First-principles data

compound, symmetry, system, method, result
NbSn2PtTe7Se, Pm, -, SCAN+rVV10, atomic volume 28.8 A^3/atom
Ag3RbTe2, P-1, "Co dopant on an Ag site (next to 7 Ag and 3 Te), sublattice concentration 1/18", LDA, net μ_spin per cell 2.082 Bohr magnetons; maximum local spin moment 1.708 Bohr magnetons